r²SCAN+D3(BJ)-ATM run on In4PAsSb2 [I-42m], neutral Sb vacancy, 32-atom cell (remark: doubtful: the moment doesn't fit the electron count, so bands are partly filled on this k-mesh) finished: net magnetic moment of the simulation cell (spin only) = 0.750 μB, highest spin moment of any atom = 0.046 μB
r²SCAN-L run on InAsS [P21/m], Te substituting for As, 1 in 8 (remark: doubtful: it includes the strain energy of another functional's geometry) finished: energy of substitution = 0.36 eV